First-principles data

With HSE06, we obtain for SiH3Br [Cmc21] a theoretical minimum direct band gap of 6.04 eV.
Calculations on Ho<sub>3</sub>SbS<sub>6</sub> [No. 146] with r2SCAN+rVV10 (remark: 4f levels left out) yield a theoretical band gap E<sub>g</sub> of 2.0 eV.
With r2SCAN+D4, we obtain for AsTeCl [No. 156] a theoretical band gap E<sub>g</sub> of 1.3 eV.
With r2SCAN, we obtain for Fe<sub>2</sub>LiCs<sub>2</sub>S<sub>4</sub> [No. 5] a formation energy per atom of -1.1 eV per atom.
Calculations on Cu(NO3)2 [P-1] with r2SCAN+rVV10 yield a formation energy per atom of -0.4 eV per atom. When Cu(NO3)2 (phase not stated) is measured, the formation enthalpy is -303 kJ/mol, or -0.349 eV/atom (298 K).
Calculations on PbNaSb [No. 186] with r2SCAN yield a net spin moment of 0.0 μ_B/atom.
Calculations on FeCuSeI [No. 156] with r2SCAN+rVV10 yield a net spin moment of 0.0 μ_B/atom.
Calculations on Zn<sub>5</sub>Ba<sub>3</sub>Li [No. 43] with r2SCAN yield a net spin moment of 0.0 μ_B/atom.